{"compound": "Pt3S2TeSe3", "system": "sheet", "method": "AM05", "remark": "doubtful: it includes the strain energy of another functional's geometry", "formation energy per atom [eV per atom]": -0.3}
{"compound": "scandium cobalt indium germanide Sc3CoIn3Ge2", "space_group": "P-62m", "method": "PBEsol", "formation energy per atom [eV per atom]": -0.5}
{"compound": "Fe-Co compound Fe6Co", "space_group": "R-3m", "method": "BEEF-vdW", "remark": "doubtful: it includes the strain energy of another functional's geometry", "formation energy per atom [eV per atom]": 0.0}
{"compound": "Cd3PbSnSe2Te3", "space_group": "C2", "method": "r2SCAN", "formation energy per atom [eV per atom]": -0.5}
{"compound": "In5Ge", "space_group": "Cmmm", "method": "BEEF-vdW", "remark": "doubtful: it includes the strain energy of another functional's geometry", "formation energy per atom [eV per atom]": 0.1}
{"compound": "Mg-Cd-Ga compound MgCd3Ga5", "space_group": "Fmm2", "method": "r2SCAN", "formation energy per atom [eV per atom]": 0.1}
{"compound": "Hf3S4SeTe", "space_group": "Cm", "system": "two-dimensional crystal, 1L", "method": "LDA", "remark": "doubtful: it includes the strain energy of another functional's geometry", "formation energy per atom [eV per atom]": -1.4}
{"compound": "Ba2Ag6In", "space_group": "P-3m1", "method": "PBEsol", "formation energy per atom [eV per atom]": -0.2}
{"compound": "LiAuHg4In2S8", "space_group": "Pm", "method": "PBEsol", "formation energy per atom [eV per atom]": -0.4}
{"compound": "Na5AuBr3Cl", "space_group": "Cm", "method": "PBEsol", "formation energy per atom [eV per atom]": -1.3}
{"compound": "TiIr2In", "space_group": "I4/mmm", "method": "MS-PBEl", "remark": "doubtful: it includes the strain energy of another functional's geometry", "formation energy per atom [eV per atom]": -0.6}
{"compound": "Y-Zr-Zn compound Y2ZrZn3", "space_group": "P-3m1", "method": "PET-OMAD-S (machine-learned potential)", "formation energy per atom [eV per atom]": -0.3}